| formula | system | functional | remark | result |
|---|---|---|---|---|
| amorphous SiO2 with 4.1 OH/nm² | reaction O-H* + SiH3(NSi2H6) → O-SiH3* + disilazane, 1.45 nm² cell | r²SCAN+rVV10 | this method missed its lab check on barriers; one patch of a glass that a learned potential made; the slab has a lower form | E_a from the adsorbed state 0.62 eV; E_TS relative to the separated reactants -0.07 eV |
| dimer-reconstructed Si(100)-(2×1) surface with each dimer atom capped by one Cl | etch step (*Ge)(*Si)SiCl2 + Cl2(g) → (*Si)SiCl3 + *GeCl (Cl2 breaking the Si-Ge back bond; once the site has reacted with 1 Cl2; Ge in place of one of the site's Si neighbours), 1.18 nm² cell | ωB97M-V//r²SCAN+rVV10 with a CCSD(T) cluster correction | r2SCAN+rVV10 missed its lab check on barriers; a lower path may exist; includes the strain of a crowded layer | intrinsic activation energy (relative to the adsorbed reactant) 0.64 eV; transition state energy with respect to the separated reactants 0.40 eV; backward reaction barrier 2.88 eV; overall barrier height, max(E_j − E_i) for state j after state i 0.64 eV |
| clean Si(001)-2×1, with its top three layers of Ge | reaction Ge2H6(g) → GeH3* + GeH3* (dissociative adsorption; the two halves go to facing atoms of two dimer rows) at whichever two nearby dimer atoms give the lowest path (bare Ge and bare Ge), 2.36 nm² cell | rev-vdW-DF2//r²SCAN+rVV10 | r2SCAN+rVV10 missed its lab check on barriers | activation barrier from the adsorbed state 0.68 eV; E_TS relative to separated reactants 0.17 eV; backward reaction barrier 1.30 eV; overall kinetic barrier (largest cumulative energy climb between any state and a later one) 0.68 eV |
| β-phase Si3N4(0001) covered by 6.0 OH and 6.0 NH per nm² | reaction O-H* + HfCp2Me2 → O-Hf(C5H5)2Me* + CH4 (HfCp2Me2 = bis(cyclopentadienyl)dimethylhafnium), 1.50 nm² cell | HSE06-D3(BJ)//r²SCAN+rVV10 | r2SCAN+rVV10 missed its lab check on barriers; the slab has a lower form | E_a from the adsorbed state 0.46 eV; E_TS relative to the separated reactants -0.32 eV |